Calculations on the reaction Ru(acac)3(g) + 3 HCHO(g) → Ru(s) + 27/4 C2H4(g) + 9/2 CO2(g) (acac: acetylacetonate) with rev-vdW-DF2 (remark: this method missed its lab check, putting depositions too far uphill) yield a ΔE_elec of reaction of 0.74 eV, a free energy change of the reaction at 200 °C, 1 bar of each gas of -4.83 eV, a free energy change of the reaction at 300 °C, 1 bar of each gas of -5.91 eV and a free energy change of the reaction at 400 °C, 1 bar of each gas of -6.97 eV.

With LAK on r2SCAN geometries, we obtain for an O atom (neighbours Ga at 1.85 Å (which has 4 O), In at 2.14 Å (4 O), Zn at 2.17 Å (4 O), Zn at 2.48 Å (5 O); 1.66 Å from the defect) at an O vacancy (charge +1; the missing O was bonded to 1 In, 1 Ga and 1 Zn; nearest metals In at 1.8 Å, Ga at 2.2 Å, Zn at 2.2 Å, Zn at 2.8 Å and Ga at 3.0 Å) in a-InGaZnO4 (cooling rate 3 K/ps) (remark: a learned potential made the glass; it may ionize in a larger cell; this form is never the stable one in HSE06) a s contribution to the local spin moment in the PAW sphere of 0.009 electrons and an α minus β p-electron population in the atom's PAW sphere of 0.065 electrons.

With r2SCAN+rVV10//PBE0-D3(BJ), we obtain for the gas-phase reaction CH3CH(CH3)NCHCH3 → CH3CHCH3 + CH3CHN (remark: not checked against measurements) a Δ_rH(298 K) of 279.7 kJ mol⁻¹.

Calculations on the reaction AlCl* + H* → Al* + HCl* on Al-terminated Al3Ta(110) with rev-vdW-DF2 (remark: this method missed its lab check; probably too high; only an estimate, as no saddle converged) yield a transition-state energy relative to the separately adsorbed reactants of 1.10 eV.

Calculations on interstitial I in CuAl2 (space group I4/mcm) (most stable site, I taken from HI with release of H2) with RPBE on rescaled r2SCAN geometries (remark: not checked against measurements; the small cell strains the interstitial, raising its energy) yield an energy of solution ΔE_sol (ZPE not included) of 4.03 eV and a dissolution energy with r2SCAN zero-point correction of 4.04 eV.

Calculations on monoclinic P21/c Hf0.5Zr0.5O2 with 6.25% cation-site Y doping and 1.56% of O sites vacant for charge compensation (clamped to the polar phase's (111) plane at +3% biaxial strain, in its own lowest orientation, one quasi-random Hf15Zr15Y2O63 cell) with HSE06 on r2SCAN+rVV10 geometries (remark: not checked against measurements) yield a highest occupied energy level vs. that of the ferroelectric Pca2_1 film, aligned on the anions of -0.16 eV and an E_CBM − E_CBM(polar Pca21 film), aligned at the anions of 0.19 eV.

Calculations on the CH3C(CH)NH adsorbate on the Al/Ni-terminated NiAl(110) facet with r2SCAN+rVV10//rev-vdW-DF2 (remark: the same calculation in rev-vdW-DF2 missed its lab check) yield a formation energy taking CH4(g), NH3(g) and H2(g) as reference states of 2.97 eV.

With LAK on r2SCAN geometries, we obtain for an O atom (bonded to 2 In and 1 Ga at 1.81 to 2.13 Å) in amorphous mixed oxide of indium, gallium and zinc in the atomic proportions 10:1:1 (defect-free, quenched sample 1) (remark: such values missed their lab check; a learned potential made the glass) a ¹⁷O QCC (C_Q) of 4.45 MHz.

Calculations on the reaction Hf(Me2amd)3* + F* → Hf vacancy + HfF(Me2amd)3(g) (Me2amd = N,N'-dimethylacetamidinate) at a top Hf atom (originally bonded to 5 F and 1 O) on amorphous-phase HfO2, θ(F) = 6.7 nm⁻² (1.19 nm² cell) with r2SCAN+rVV10 (remark: not checked against measurements; a state may be metastable; crowded by its periodic images; one patch of a glass that a learned potential made; the surface is metastable, as it has a lower form) yield an energy to desorb the etch product of 5.08 eV.

Calculations on a Si atom (in Cl2Si; bonded to 2 Cl, and to O of the surface) of the adsorbed product of the step O-Si(nPr)Cl2* + H → O-SiCl2* + C3H8 (earlier: Si(nPr)Cl3 binds at O-H and loses Cl as HCl) on α-cristobalite SiO2(101) with 4.9 single silanols per nm² (coverage 0.61 per nm²) with HSE06 ΔSCF on r2SCAN+rVV10 geometries (remark: not checked against measurements; the product may have lower forms) yield a core-level Si 2p3/2 binding-energy shift (relative to Si bonded to C and 3 Cl in gaseous Si(nPr)Cl3) of 0.02 eV.

Calculations on AlH(CH3)2Cl* + Ti(CH3)Cl2* → Ti(CH3)2Cl2* + AlH(CH3)Cl* on Al3Ti(110) (Al termination) with rev-vdW-DF2 yield a r(Al···C) of the scissile bond in the transition structure of 2.20 angstrom, a d(C–Ti) at the transition state for the incipient bond of 3.08 angstrom, an imaginary frequency of the transition state (magnitude, rigid slab) of 113 cm^-1, a net adsorbate charge at the transition state from Bader analysis of -2.61 e and a zero-point energy contribution to the forward activation barrier of -0.01 eV.

Calculations on a pseudomorphic Ru monolayer on Ta(110) with DFT (PBEsol) (remark: the clean slab's structure differs between functionals; the added element's arrangement is assumed) yield a work function Φ of 4.49 eV.

With HSE06 ΔSCF on r2SCAN geometries, we obtain for the complex formed by an interstitial hydrogen atom and an aluminum vacancy defect (H(i)–v(Al)) in sapphire (Al2O3) (charge -2, atom: O with 3 Al at 1.77 to 1.85 Å, 2.0 Å from the defect) (remark: such values missed their lab check) an O 1s core-level binding energy shift from the defect-free crystal of -1.99 eV.

Calculations on the gas-phase dissociative electron attachment e⁻ + GeF2(OH) → GeF2⁻ + OH with CCSD(T)//ωB97X-D3(BJ) (remark: not checked against measurements) yield a minimum energy thermochemically required for the reaction at 0 K of 1.23 eV.

With ωB97M-V//ωB97X-D3(BJ), we obtain for the gas-phase dissociation SnH2Et⁺ → SnHEt + H⁺ (remark: not checked against measurements) a dissociation energy at 0 K of 8.51 eV.

With DFT (r2SCAN), we obtain for a Zn atom (bonded to 4 O; 3.70 Å from the defect) at an O vacancy (charge 0; the missing O was bonded to 2 In and 1 Zn; nearest metals Zn at 1.6 Å, In at 1.9 Å, In at 2.3 Å, Zn at 2.7 Å and Zn at 3.1 Å) in amorphous In-Zn mixed oxide with a molar In-to-Zn ratio of 1:3 (remark: not checked against measurements; a learned potential made the glass; it may ionize in a larger cell; with the core hole its sign may differ) an initial-state Zn 1s core-level binding energy shift relative to the Zn average in the defect-free film of -0.14 eV and an initial-state contribution to the Zn 1s binding energy shift, referenced to the same atom with no defect present of 0.01 eV.

Calculations on the gas-phase reaction SiMe(NMe2)3 + HF → SiMeF(NMe2)2 + HNMe2 with ωB97M(2)//PBE0-D3(BJ) (remark: not checked against measurements; the barrier from the reactants' complex may be much higher) yield a ΔH‡ (298 K), one step, relative to separated reactants of 18.4 kJ mol⁻¹.

With DFT (PBEsol), we obtain for the Σ29 (423)[11-2] symmetric tilt grain boundary in bcc Mo (remark: not checked against measurements) a work of separation, W_sep of 4.80 J/m^2.

With r2SCAN+rVV10, we obtain for the reaction N-H* + HfCl4 → N-HfCl3* + HCl (first ligand exchange) on θ-TaN(0001), with a full layer of NH in the places of the next N (0.89 nm² cell) (remark: its electronic state is in doubt) a ZPE correction to the activation barrier, relative to the adsorbed state of -0.16 eV and a zero-point energy correction to the adsorption energy before reaction of 0.02 eV.

With ωB97M-V//ωB97X-D3(BJ), we obtain for the gas-phase dissociation CrOBr⁻ → CrO⁻ + Br (remark: not checked against measurements; a ground state's spin is unsure) a dissociation energy at 0 K of 4.52 eV.

With DFT (r2SCAN), we obtain for diffusion of the Al vacancy along the Σ7 (321)[-111] symmetric tilt grain boundary in CsCl-type RuAl (remark: not checked against measurements; not relaxed in its magnetic state) a migration barrier along the easiest direction, referenced to bulk of 0.02 eV and a migration barrier in the easiest direction minus the bulk's, plus the segregation energy of -1.49 eV.

Calculations on the reaction C3H9OSi* + H* → C3H10OSi at a full inhibitor layer of (dimethylamino)trimethylsilane (bound by SiMe3(NMe2) + H* → SiC3H9* + C2H7N; 2.7 per nm²) on Mo native oxide, modeled as a-MoO3 with 4.1 OH/nm² (1.46 nm² cell) with transition-state theory on rev-vdW-DF2//r2SCAN+rVV10 (remark: r2SCAN+rVV10 missed its lab check on layers' densities and losses; an approximate top, which may be no true saddle; one patch of a glass that a learned potential made; with estimated vibrations) yield an E_a(forward, 250 °C) in the Arrhenius rate law of 1.04 eV, a base-10 logarithm of the forward rate constant in s⁻¹ at 250 °C of 3.5 and a log10 of the rate constant of the reverse reaction in s⁻¹ at 250 °C of 7.4.

With r2SCAN + T-matrix and Boltzmann transport, we obtain for Au on Si's site in 4H-SiC (space group P63mc) (4H polytype, hexagonal (h) Si site, charge -1, 2 unpaired electrons, no free-carrier scattering, averaged over directions) (remark: this method missed its lab check on dopants that give free carriers; the defect's scattering is probably a little low; leaves out scattering by the defect's spin or reorientation; rough, as it's largely extrapolated to long waves; the force constants are rough; sensitive to a small gap between the defect's levels) a κ_L at 300 K with 1 × 10²¹ defects/cm³ of 20.7 W/(m·K).

Calculations on the removal of one surface atom as SiBr4(g) on Si(110), with one H on each top Si atom, after replacing 7.2 H per nm² by Br (1.25 nm² cell) with rev-vdW-DF2//r2SCAN+rVV10 (remark: not checked against measurements; a rebuilt layer, which a real surface needn't reach; an upper bound) yield a lowest removal energy found among the sites, with any ligands supplied by the surface of 4.70 eV.